According to DFT-r2SCAN, an O atom (bonded to 2 In and 2 Zn; 3.33 Å from the defect) at interstitial H (charge +1; as a hydroxyl; nearest metals Ga at 2.4 Å, In at 2.5 Å, Zn at 2.6 Å, Zn at 2.7 Å and In at 3.2 Å) in a-InGaZnO (In:Ga:Zn = 2:1:3) (remark: not checked against measurements; a learned potential made the glass; includes a lasting rearrangement of the glass; without the cell's charged background, about 0.2 eV higher per unit of positive charge; with the core hole its sign may differ) has an O 1s binding energy shift in the initial-state approximation, relative to the O mean in the pristine film of -0.25 eV and an initial-state oxygen 1s core-electron binding energy minus that of the same atom without the defect of -0.01 eV. According to rev-vdW-DF2//r2SCAN+rVV10, the reaction La* + 3 Htfac(g) → La vacancy holding 3 H + La(tfac)3(g) (tfac = trifluoroacetylacetonate) at a top La atom (originally bonded to 6 O) on bare hexagonal La2O3(0001) (1.20 nm² cell) (remark: r2SCAN+rVV10 missed its lab check on which materials etch) has an overall reaction energy per atom removed of -1.85 eV. At the DFT-r2SCAN level, cleavage on the (11-20) plane of SiO2 in P3121 (α-quartz structure, a corrugated cut whose sides interlock by 1.05 Å, with O outermost on both sides) shows a traction at a rigid opening displacement of 1.05 Å of 42.6 GPa, a traction at a rigid opening displacement of 1.4 Å of 29.2 GPa, a traction at a rigid opening displacement of 1.9 Å of 12.7 GPa, a traction at a rigid opening displacement of 2.6 Å of 2.72 GPa and a traction at a rigid opening displacement of 3.6 Å of 0.47 GPa. According to r2SCAN+rVV10, a 3-atom rhenium cluster supported on hydroxylated α-Al2O3(0001) bearing 15.3 bridging OH per square nanometre (lowest-energy structure found, unreacted with the surface) (remark: this method missed its lab check; may include a change of the surface itself) has an energy cost of splitting off one atom as an isolated adatom of 3.89 eV. According to r2SCAN+rVV10//rev-vdW-DF2, the reaction CCHCHCHCHC* → 2 CHCHC* on Si/Ti-terminated C54-TiSi2(131) (axes a < b < c) (remark: not checked against measurements) has an energy change of the surface reaction, each species adsorbed on its own of -0.32 eV. According to DFT-HSE06, a defect pair of the Si self-interstitial and substitutional Sb (Si_i–Sb_Si) in diamond cubic elemental silicon (m = 0 μB (q = +1) and 1 μB (q = 0), metastable geometry for q = +1 and 0) has a ΔQ (+1/0) of 1.17 amu^½ Å and a ΔR_max between charge states +1 and 0 of 0.09 Å. At the ωB97X-D3(BJ) level, HI oxidative addition at Rh(Me-amd)(CO) forming RhH(Me-amd)I(CO) in the gas phase (Me-amd: N,N'-dimethylacetamidinate) shows a q(Rh) (Hirshfeld, reactant 1) of 0.21 e, a r(I-H) for the reacting bond of reactant 2 of 1.61 Å, a Mayer bond order in reactant 2 of the I–H bond involved in the reaction of 0.99 and a net atomic charge of I in the second reactant from Hirshfeld analysis of -0.06 e. According to harmonic transition-state theory on RPBE//rev-vdW-DF2, the reaction AlCl3* → AlCl2* + Cl* on Al/Ni-terminated NiAl(110) precovered with 1.2 iPr-amd per nm² (1.64 nm² cell, iPr-amd: N,N'-diisopropylacetamidinate) (remark: the barrier may be too high, as the path starts above the reactants' lowest state; may be too fast, as any rise to the separated fragments isn't counted; the reactant is unbound in this method, so this means little) has a log10(k1/s⁻¹), forward step, T = 200 °C of 10.9, a log10(k1/s⁻¹), forward step, T = 300 °C of 11.2 and a log10(k1/s⁻¹), forward step, T = 400 °C of 11.5. At the PBEsol ΔSCF on r2SCAN+rVV10 geometries level, an N atom (in C8H24N4Ta; bonded to 2 C and Ta, and to Rh of the surface; one of 2 alike) of reacted Ta(NMe2)5 (split into C8H24N4Ta (on Rh) and C2H6N (on Rh)) on bare Rh(111) surface (adsorption density 1.01 nm⁻²) (remark: not checked against measurements; other products may be lower) shows a core-level N 1s binding-energy shift (relative to N bonded to 2 C and Ta in gaseous Ta(NMe2)5, a mean over 5 such atoms, after adding the adsorbate-free surface's work function) of 0.79 eV. According to r2SCAN on r2SCAN+rVV10 geometries, intact adsorbed aniline on NH2/NH-terminated a-Si3N4 (4.3 NH2 nm⁻², 4.3 NH nm⁻²) (adsorption density 0.86 nm⁻²) (remark: one small patch, and a learned potential made the glass; the surface is metastable, as it has a lower form) has a vacuum-level shift upon adsorption (vs. the adsorbate-free surface) of 0.49 eV. According to r2SCAN+rVV10, the etch step (*Ge)(*GeH)GeCl2 → the surface without it + GeCl2(g) (GeCl2 leaving; once the site has reacted with 1 HCl) on (110) surface of germanium with every outermost atom terminated by a single hydrogen atom (1.36 nm² slab model) (remark: its k-points omit Γ, so the gap may be too wide) has a vacuum-referenced highest occupied eigenvalue of the slab prior to the step of -5.36 eV, an E_LUMO (slab, before reaction, vs. vacuum) of -3.64 eV and an E_HOMO of the reacted slab (E_vac = 0, any gas product removed) of -5.02 eV. According to (RPA+rSE)@PBEsol//r2SCAN+rVV10, the reaction 1/2 Cl2(g) → Cl(surface) on bare GaN(10-10) following chlorine adsorption, 6.1 × 10¹⁴ cm⁻² Cl added (A = 0.99 nm² per surface cell) (remark: not checked against measurements; a rebuilt layer, which a real surface needn't reach) has a mean reaction energy between zero coverage and this coverage of -1.48 eV.